| compound | symmetry | case | method | remark | result |
|---|---|---|---|---|---|
| B2 NiAl | Pm-3m | Sn on Al's site | DFT (PBEsol) | not checked against measurements | formation energy change ΔE_form for a -1.5% hydrostatic change in cell volume 120 meV; formation energy change ΔE_form for a +1.5% hydrostatic change in cell volume -115 meV; formation energy shift under -2% in-plane biaxial strain on (001) 116 meV; formation energy shift under +2% in-plane biaxial strain on (001) -102 meV; formation energy relative to the unstrained crystal at -1% strain under [100] uniaxial stress 17 meV; formation energy relative to the unstrained crystal at +1% strain under [100] uniaxial stress -16 meV |
| hcp Ru | P63/mmc | Al on Ru's site | DFT (PBEsol) | this method missed its lab check | formation energy change ΔE_form for a -1.5% hydrostatic change in cell volume 20 meV; formation energy change ΔE_form for a +1.5% hydrostatic change in cell volume -26 meV; formation energy shift under -2% in-plane biaxial strain on (001) -42 meV; formation energy shift under +2% in-plane biaxial strain on (001) -8 meV; formation energy relative to the unstrained crystal at -1% strain under [100] uniaxial stress -8 meV; formation energy relative to the unstrained crystal at +1% strain under [100] uniaxial stress 0 meV |
| 4H-SiC | - | vacancy–N defect pair (Vac_C–N_C), lowest-energy configuration for each charge state | hybrid DFT (HSE06) | not checked against measurements | ΔEf (q = +1, EF = E_VBM) at a hydrostatic volume change ΔV/V0 = -1.5% -114 meV; ΔEf (q = +1, EF = E_VBM) at a hydrostatic volume change ΔV/V0 = +1.5% 102 meV; ΔE_form (-2% biaxial strain, (001) plane, q = +1, EF at VBM) -347 meV; ΔE_form (+2% biaxial strain, (001) plane, q = +1, EF at VBM) 295 meV; formation energy at -1% strain under [100] uniaxial stress relative to the unstrained crystal, charge state +1, energetically most favourable orientation, Fermi level at the valence band maximum -104 meV; formation energy at +1% strain under [100] uniaxial stress relative to the unstrained crystal, charge state +1, energetically most favourable orientation, Fermi level at the valence band maximum 28 meV |
| m-HfO2 | - | Li–Al defect pair (Li_i–Al_Hf), lowest-energy configuration for each charge state | hybrid DFT (HSE06) | the supercell may bias an open shell's anisotropy; not checked against measurements | ΔEf (q = +1, EF = E_VBM) at a hydrostatic volume change ΔV/V0 = -1.5% -32 meV; ΔEf (q = +1, EF = E_VBM) at a hydrostatic volume change ΔV/V0 = +1.5% 12 meV; ΔE_form (-2% biaxial strain, (001) plane, q = +1, EF at VBM) -310 meV; ΔE_form (+2% biaxial strain, (001) plane, q = +1, EF at VBM) 168 meV; formation energy change ΔE_form at the VBM for defect charge +1 (uniaxial stress ∥ [100], -1% strain) -58 meV; formation energy change ΔE_form at the VBM for defect charge +1 (uniaxial stress ∥ [100], +1% strain) 52 meV |
| bromellite (BeO) | - | oxygen divacancy (Vac_O–Vac_O), lowest-energy configuration for each charge state | hybrid DFT (HSE06) | not checked against measurements | ΔEf (q = 0) at a hydrostatic volume change ΔV/V0 = -1.5% -87 meV; ΔEf (q = 0) at a hydrostatic volume change ΔV/V0 = +1.5% 72 meV; ΔE_form (-2% biaxial strain, (001) plane, q = 0) -226 meV; ΔE_form (+2% biaxial strain, (001) plane, q = 0) 104 meV; E_form(ε = -1%) − E_form(ε = 0), uniaxial σ ∥ [100], q = 0, lowest-energy orientation -36 meV; E_form(ε = +1%) − E_form(ε = 0), uniaxial σ ∥ [100], q = 0, lowest-energy orientation 26 meV |
| theta-Al2O3 | - | H interstitial (H_i), lowest-energy configuration for each charge state | hybrid DFT (HSE06) | not checked against measurements | ΔEf (q = +1, EF = E_VBM) at a hydrostatic volume change ΔV/V0 = -1.5% 48 meV; ΔEf (q = +1, EF = E_VBM) at a hydrostatic volume change ΔV/V0 = +1.5% -48 meV; ΔE_form (-2% biaxial strain, (001) plane, q = +1, EF at VBM) 152 meV; ΔE_form (+2% biaxial strain, (001) plane, q = +1, EF at VBM) -126 meV; formation energy change ΔE_form at the VBM for defect charge +1 (uniaxial stress ∥ [100], -1% strain) 34 meV; formation energy change ΔE_form at the VBM for defect charge +1 (uniaxial stress ∥ [100], +1% strain) -32 meV |
| wurtzite AlN | #186 | Au substituting for Al (Au_Al), lowest-energy configuration for each charge state | hybrid DFT (HSE06) | not checked against measurements | ΔEf (q = -2, EF = E_VBM) at a hydrostatic volume change ΔV/V0 = -1.5% 229 meV; ΔEf (q = -2, EF = E_VBM) at a hydrostatic volume change ΔV/V0 = +1.5% -226 meV; ΔE_form (-2% biaxial strain, (001) plane, q = -2, EF at VBM) 726 meV; ΔE_form (+2% biaxial strain, (001) plane, q = -2, EF at VBM) -821 meV; formation energy at -1% strain under [100] uniaxial stress relative to the unstrained crystal, charge state -2, energetically most favourable orientation, Fermi level at the valence band maximum 142 meV; formation energy at +1% strain under [100] uniaxial stress relative to the unstrained crystal, charge state -2, energetically most favourable orientation, Fermi level at the valence band maximum -149 meV |
| diamond cubic Si | Fd-3m | In on Si's site next to a vacancy of Si, in its lowest form at each charge | hybrid DFT (HSE06) | the spin is unsure | ΔEf (q = -1, EF = E_VBM) at a hydrostatic volume change ΔV/V0 = -1.5% -117 meV; ΔEf (q = -1, EF = E_VBM) at a hydrostatic volume change ΔV/V0 = +1.5% 101 meV; strain-induced change in formation energy of the defect in charge state -1 with the Fermi level at the valence band maximum, most favourable orientation, (001) biaxial strain of -2% -343 meV; strain-induced change in formation energy of the defect in charge state -1 with the Fermi level at the valence band maximum, most favourable orientation, (001) biaxial strain of +2% -43 meV; formation energy at -1% strain under [110] uniaxial stress relative to the unstrained crystal, charge state -1, energetically most favourable orientation, Fermi level at the valence band maximum -186 meV; formation energy at +1% strain under [110] uniaxial stress relative to the unstrained crystal, charge state -1, energetically most favourable orientation, Fermi level at the valence band maximum -64 meV |
| monoclinic Ga2O3 | - | O–Al defect pair (O_i–Al_Ga), lowest-energy configuration for each charge state | hybrid DFT (HSE06) | the supercell may bias an open shell's anisotropy; not checked against measurements | ΔEf (q = +1, EF = E_VBM) at a hydrostatic volume change ΔV/V0 = -1.5% 104 meV; ΔEf (q = +1, EF = E_VBM) at a hydrostatic volume change ΔV/V0 = +1.5% -102 meV; ΔE_form (-2% biaxial strain, (001) plane, q = +1, EF at VBM) 207 meV; ΔE_form (+2% biaxial strain, (001) plane, q = +1, EF at VBM) -65 meV; formation energy change ΔE_form at the VBM for defect charge +1 (uniaxial stress ∥ [100], -1% strain) 3 meV; formation energy change ΔE_form at the VBM for defect charge +1 (uniaxial stress ∥ [100], +1% strain) 0 meV |
| A-type La2O3 | - | Sc substituting for La (Sc_La), lowest-energy configuration for each charge state | hybrid DFT (HSE06) | not checked against measurements | ΔEf (q = 0) at a hydrostatic volume change ΔV/V0 = -1.5% -60 meV; ΔEf (q = 0) at a hydrostatic volume change ΔV/V0 = +1.5% 40 meV; ΔE_form (-2% biaxial strain, (001) plane, q = 0) -276 meV; ΔE_form (+2% biaxial strain, (001) plane, q = 0) 208 meV; E_form(ε = -1%) − E_form(ε = 0), uniaxial σ ∥ [100], q = 0, lowest-energy orientation -26 meV; E_form(ε = +1%) − E_form(ε = 0), uniaxial σ ∥ [100], q = 0, lowest-energy orientation 15 meV |
| quartz (SiO2) | #154 | Cd substituting for Si (Cd_Si), lowest-energy configuration for each charge state | hybrid DFT (HSE06) | not checked against measurements | ΔEf (q = -2, EF = E_VBM) at a hydrostatic volume change ΔV/V0 = -1.5% 71 meV; ΔEf (q = -2, EF = E_VBM) at a hydrostatic volume change ΔV/V0 = +1.5% -75 meV; ΔE_form (-2% biaxial strain, (001) plane, q = -2, EF at VBM) 206 meV; ΔE_form (+2% biaxial strain, (001) plane, q = -2, EF at VBM) -270 meV; formation energy at -1% strain under [100] uniaxial stress relative to the unstrained crystal, charge state -2, energetically most favourable orientation, Fermi level at the valence band maximum 2 meV; formation energy at +1% strain under [100] uniaxial stress relative to the unstrained crystal, charge state -2, energetically most favourable orientation, Fermi level at the valence band maximum -107 meV |
| monoclinic InGaZnO4 | #10 | Re substituting for Ga (Re_Ga), no cation disorder, lowest-energy defect geometry at each charge | hybrid DFT (HSE06) | not checked against measurements | ΔEf (q = +4, EF = E_VBM) at a hydrostatic volume change ΔV/V0 = -1.5% 377 meV; ΔE_form (-2% biaxial strain, (001) plane, q = +4, EF at VBM) -231 meV; ΔE_form (+2% biaxial strain, (001) plane, q = +4, EF at VBM) 50 meV; formation energy change ΔE_form at the VBM for defect charge +4 (uniaxial stress ∥ [100], -1% strain) 23 meV; formation energy change ΔE_form at the VBM for defect charge +4 (uniaxial stress ∥ [100], +1% strain) -32 meV |
| CsCl-type RuAl | - | Al vacancy defect (Vac_Al) | DFT (PBEsol) | not checked against measurements | formation energy change ΔE_form for a -1.5% hydrostatic change in cell volume -130 meV; formation energy change ΔE_form for a +1.5% hydrostatic change in cell volume 120 meV; formation energy shift under -2% in-plane biaxial strain on (001) -228 meV; formation energy shift under +2% in-plane biaxial strain on (001) 107 meV; formation energy relative to the unstrained crystal at -1% strain under [100] uniaxial stress -36 meV; formation energy relative to the unstrained crystal at +1% strain under [100] uniaxial stress 24 meV |
| monoclinic ZrO2 | P21/c | interstitial N, in its lowest form at each charge | hybrid DFT (HSE06) | the supercell may bias an open shell's anisotropy; not checked against measurements | ΔEf (q = +2, EF = E_VBM) at a hydrostatic volume change ΔV/V0 = -1.5% 85 meV; ΔEf (q = +2, EF = E_VBM) at a hydrostatic volume change ΔV/V0 = +1.5% -115 meV; ΔE_form (-2% biaxial strain, (001) plane, q = +2, EF at VBM) 142 meV; ΔE_form (+2% biaxial strain, (001) plane, q = +2, EF at VBM) -204 meV; formation energy change ΔE_form at the VBM for defect charge +2 (uniaxial stress ∥ [100], -1% strain) -12 meV; formation energy change ΔE_form at the VBM for defect charge +2 (uniaxial stress ∥ [100], +1% strain) 6 meV |
| wurtzite ZnO | - | vacancy–Li defect pair (Vac_Zn–Li_Zn), lowest-energy configuration for each charge state | hybrid DFT (HSE06) | not checked against measurements | ΔEf (q = -1, EF = E_VBM) at a hydrostatic volume change ΔV/V0 = -1.5% 3 meV; ΔEf (q = -1, EF = E_VBM) at a hydrostatic volume change ΔV/V0 = +1.5% -29 meV; ΔE_form (-2% biaxial strain, (001) plane, q = -1, EF at VBM) -57 meV; ΔE_form (+2% biaxial strain, (001) plane, q = -1, EF at VBM) -67 meV; formation energy at -1% strain under [100] uniaxial stress relative to the unstrained crystal, charge state -1, energetically most favourable orientation, Fermi level at the valence band maximum -21 meV; formation energy at +1% strain under [100] uniaxial stress relative to the unstrained crystal, charge state -1, energetically most favourable orientation, Fermi level at the valence band maximum -21 meV |
| zinc-blende InP | #216 | H–vacancy defect pair (H_i–Vac_In), lowest-energy configuration for each charge state | hybrid DFT (HSE06) | - | ΔEf (q = -2, EF = E_VBM) at a hydrostatic volume change ΔV/V0 = -1.5% -96 meV; ΔEf (q = -2, EF = E_VBM) at a hydrostatic volume change ΔV/V0 = +1.5% 74 meV; strain-induced change in formation energy of the defect in charge state -2 with the Fermi level at the valence band maximum, most favourable orientation, (001) biaxial strain of -2% -293 meV; strain-induced change in formation energy of the defect in charge state -2 with the Fermi level at the valence band maximum, most favourable orientation, (001) biaxial strain of +2% -185 meV; formation energy at -1% strain under [110] uniaxial stress relative to the unstrained crystal, charge state -2, energetically most favourable orientation, Fermi level at the valence band maximum -140 meV; formation energy at +1% strain under [110] uniaxial stress relative to the unstrained crystal, charge state -2, energetically most favourable orientation, Fermi level at the valence band maximum -49 meV |
| fcc Rh | - | Ir at a substitutional site (Ir_Rh) | DFT (PBEsol) | this method missed its lab check | formation energy change ΔE_form for a -1.5% hydrostatic change in cell volume 16 meV; formation energy change ΔE_form for a +1.5% hydrostatic change in cell volume -13 meV; formation energy shift under -2% in-plane biaxial strain on (111) 39 meV; formation energy shift under +2% in-plane biaxial strain on (111) -18 meV; formation energy relative to the unstrained crystal at -1% strain under [100] uniaxial stress 4 meV; formation energy relative to the unstrained crystal at +1% strain under [100] uniaxial stress -3 meV |
| wurtzite GaN | #186 | F–vacancy defect pair (F_i–Vac_Ga), lowest-energy configuration for each charge state | hybrid DFT (HSE06) | not checked against measurements | ΔEf (q = -1, EF = E_VBM) at a hydrostatic volume change ΔV/V0 = -1.5% 140 meV; ΔEf (q = -1, EF = E_VBM) at a hydrostatic volume change ΔV/V0 = +1.5% -148 meV; ΔE_form (-2% biaxial strain, (001) plane, q = -1, EF at VBM) 177 meV; ΔE_form (+2% biaxial strain, (001) plane, q = -1, EF at VBM) -415 meV; formation energy at -1% strain under [100] uniaxial stress relative to the unstrained crystal, charge state -1, energetically most favourable orientation, Fermi level at the valence band maximum -28 meV; formation energy at +1% strain under [100] uniaxial stress relative to the unstrained crystal, charge state -1, energetically most favourable orientation, Fermi level at the valence band maximum -105 meV |
| rutile GeO2 | #136 | vacancy–As defect pair (Vac_O–As_Ge), lowest-energy configuration for each charge state | hybrid DFT (HSE06) | not checked against measurements | ΔEf (q = -1, EF = E_VBM) at a hydrostatic volume change ΔV/V0 = -1.5% 153 meV; ΔEf (q = -1, EF = E_VBM) at a hydrostatic volume change ΔV/V0 = +1.5% -158 meV; ΔE_form (-2% biaxial strain, (001) plane, q = -1, EF at VBM) 301 meV; ΔE_form (+2% biaxial strain, (001) plane, q = -1, EF at VBM) -271 meV; formation energy change ΔE_form at the VBM for defect charge -1 (uniaxial stress ∥ [100], -1% strain) 44 meV; formation energy change ΔE_form at the VBM for defect charge -1 (uniaxial stress ∥ [100], +1% strain) -36 meV |
| theta-CuAl2 | - | Ta substituting for Cu (Ta_Cu) | DFT (PBEsol) | not checked against measurements | formation energy change ΔE_form for a -1.5% hydrostatic change in cell volume 148 meV; formation energy change ΔE_form for a +1.5% hydrostatic change in cell volume -141 meV; formation energy shift under -2% in-plane biaxial strain on (001) 264 meV; formation energy shift under +2% in-plane biaxial strain on (001) -223 meV; formation energy relative to the unstrained crystal at -1% strain under [100] uniaxial stress 38 meV; formation energy relative to the unstrained crystal at +1% strain under [100] uniaxial stress -36 meV |
| rock-salt TaC | #225 | Sb substituting for Ta (Sb_Ta) | DFT (PBEsol) | not checked against measurements | formation energy change ΔE_form for a -1.5% hydrostatic change in cell volume 164 meV; formation energy change ΔE_form for a +1.5% hydrostatic change in cell volume -167 meV; formation energy shift under -2% in-plane biaxial strain on (001) 356 meV; formation energy shift under +2% in-plane biaxial strain on (001) -373 meV; formation energy relative to the unstrained crystal at -1% strain under [100] uniaxial stress 81 meV; formation energy relative to the unstrained crystal at +1% strain under [100] uniaxial stress -80 meV |
| HfZrO4 | Pc | Ta on Hf's site, an ordered alloy, in its lowest form at each charge | hybrid DFT (HSE06) | not checked against measurements | ΔEf (q = +1, EF = E_VBM) at a hydrostatic volume change ΔV/V0 = -1.5% -73 meV; ΔEf (q = +1, EF = E_VBM) at a hydrostatic volume change ΔV/V0 = +1.5% 61 meV; ΔE_form (-2% biaxial strain, (001) plane, q = +1, EF at VBM) -124 meV; ΔE_form (+2% biaxial strain, (001) plane, q = +1, EF at VBM) 60 meV; formation energy change ΔE_form at the VBM for defect charge +1 (uniaxial stress ∥ [100], -1% strain) 11 meV; formation energy change ΔE_form at the VBM for defect charge +1 (uniaxial stress ∥ [100], +1% strain) -15 meV |
| zinc-blende GaP | F-43m | P on Ga's site, in its lowest form at each charge | hybrid DFT (HSE06) | not checked against measurements | ΔEf (q = +1, EF = E_VBM) at a hydrostatic volume change ΔV/V0 = -1.5% -1 meV; ΔEf (q = +1, EF = E_VBM) at a hydrostatic volume change ΔV/V0 = +1.5% -2 meV; strain-induced change in formation energy of the defect in charge state +1 with the Fermi level at the valence band maximum, most favourable orientation, (001) biaxial strain of -2% 52 meV; strain-induced change in formation energy of the defect in charge state +1 with the Fermi level at the valence band maximum, most favourable orientation, (001) biaxial strain of +2% 111 meV; formation energy at -1% strain under [110] uniaxial stress relative to the unstrained crystal, charge state +1, energetically most favourable orientation, Fermi level at the valence band maximum 28 meV; formation energy at +1% strain under [110] uniaxial stress relative to the unstrained crystal, charge state +1, energetically most favourable orientation, Fermi level at the valence band maximum -4 meV |
| FeSi-type CoSi | - | Cu substituting for Co (Cu_Co) | DFT (PBEsol) | not checked against measurements | formation energy change ΔE_form for a -1.5% hydrostatic change in cell volume 58 meV; formation energy change ΔE_form for a +1.5% hydrostatic change in cell volume -57 meV; formation energy shift under -2% in-plane biaxial strain on (001) 97 meV; formation energy shift under +2% in-plane biaxial strain on (001) -89 meV; formation energy relative to the unstrained crystal at -1% strain under [100] uniaxial stress 17 meV; formation energy relative to the unstrained crystal at +1% strain under [100] uniaxial stress -16 meV |
| sphalerite (ZnS) | - | H–Cl defect pair (H_i–Cl_S), lowest-energy configuration for each charge state | hybrid DFT (HSE06) | not checked against measurements | ΔEf (q = 0) at a hydrostatic volume change ΔV/V0 = -1.5% 63 meV; ΔEf (q = 0) at a hydrostatic volume change ΔV/V0 = +1.5% -65 meV; formation energy relative to the unstrained crystal at -2% biaxial strain in the (001) plane, most stable orientation, defect charge 0 -37 meV; formation energy relative to the unstrained crystal at +2% biaxial strain in the (001) plane, most stable orientation, defect charge 0 -117 meV; E_form(ε = -1%) − E_form(ε = 0), uniaxial σ ∥ [110], q = 0, lowest-energy orientation -39 meV; E_form(ε = +1%) − E_form(ε = 0), uniaxial σ ∥ [110], q = 0, lowest-energy orientation -34 meV |
| face-centered cubic Au | - | Ir at a substitutional site (Ir_Au) | DFT (PBEsol) | this method missed its lab check | formation energy change ΔE_form for a -1.5% hydrostatic change in cell volume -53 meV; formation energy change ΔE_form for a +1.5% hydrostatic change in cell volume 51 meV; formation energy shift under -2% in-plane biaxial strain on (111) -46 meV; formation energy shift under +2% in-plane biaxial strain on (111) 51 meV; formation energy relative to the unstrained crystal at -1% strain under [100] uniaxial stress -1 meV; formation energy relative to the unstrained crystal at +1% strain under [100] uniaxial stress 2 meV |
| body-centered cubic Mo | - | vanadium at a substitutional site | DFT (PBEsol) | this method missed its lab check | formation energy change ΔE_form for a -1.5% hydrostatic change in cell volume -65 meV; formation energy change ΔE_form for a +1.5% hydrostatic change in cell volume 60 meV; formation energy shift under -2% in-plane biaxial strain on (110) -107 meV; formation energy shift under +2% in-plane biaxial strain on (110) 78 meV; formation energy relative to the unstrained crystal at -1% strain under [100] uniaxial stress -21 meV; formation energy relative to the unstrained crystal at +1% strain under [100] uniaxial stress 20 meV |
| Cu | Fm-3m | Ge on Cu's site | DFT (PBEsol) | this method missed its lab check | formation energy change ΔE_form for a -1.5% hydrostatic change in cell volume 57 meV; formation energy change ΔE_form for a +1.5% hydrostatic change in cell volume -55 meV; formation energy shift under -2% in-plane biaxial strain on (111) 81 meV; formation energy shift under +2% in-plane biaxial strain on (111) -107 meV; formation energy relative to the unstrained crystal at -1% strain under [100] uniaxial stress 2 meV; formation energy relative to the unstrained crystal at +1% strain under [100] uniaxial stress -10 meV |
| β-Si3N4 | P63/m | C on Si's site next to P on Si's site, in its lowest form at each charge | hybrid DFT (HSE06) | the supercell may bias an open shell's anisotropy; not checked against measurements | ΔEf (q = 0) at a hydrostatic volume change ΔV/V0 = -1.5% -185 meV; ΔEf (q = 0) at a hydrostatic volume change ΔV/V0 = +1.5% 174 meV; ΔE_form (-2% biaxial strain, (001) plane, q = 0) -699 meV; E_form(ε = -1%) − E_form(ε = 0), uniaxial σ ∥ [100], q = 0, lowest-energy orientation -130 meV; E_form(ε = +1%) − E_form(ε = 0), uniaxial σ ∥ [100], q = 0, lowest-energy orientation 71 meV |
| rutile SnO2 | P42/mnm | W on Sn's site, in its lowest form at each charge | hybrid DFT (HSE06) | not checked against measurements | ΔEf (q = +2, EF = E_VBM) at a hydrostatic volume change ΔV/V0 = -1.5% -75 meV; ΔEf (q = +2, EF = E_VBM) at a hydrostatic volume change ΔV/V0 = +1.5% 69 meV; ΔE_form (-2% biaxial strain, (001) plane, q = +2, EF at VBM) -131 meV; ΔE_form (+2% biaxial strain, (001) plane, q = +2, EF at VBM) 69 meV; formation energy change ΔE_form at the VBM for defect charge +2 (uniaxial stress ∥ [100], -1% strain) -16 meV; formation energy change ΔE_form at the VBM for defect charge +2 (uniaxial stress ∥ [100], +1% strain) 7 meV |
| zinc-blende GaAs | - | Ti substituting for Ga (Ti_Ga), lowest-energy configuration for each charge state | hybrid DFT (HSE06) | - | ΔEf (q = 0) at a hydrostatic volume change ΔV/V0 = -1.5% 42 meV; ΔEf (q = 0) at a hydrostatic volume change ΔV/V0 = +1.5% -40 meV; formation energy relative to the unstrained crystal at -2% biaxial strain in the (001) plane, most stable orientation, defect charge 0 9 meV; formation energy relative to the unstrained crystal at +2% biaxial strain in the (001) plane, most stable orientation, defect charge 0 -99 meV; E_form(ε = -1%) − E_form(ε = 0), uniaxial σ ∥ [110], q = 0, lowest-energy orientation 3 meV; E_form(ε = +1%) − E_form(ε = 0), uniaxial σ ∥ [110], q = 0, lowest-energy orientation -22 meV |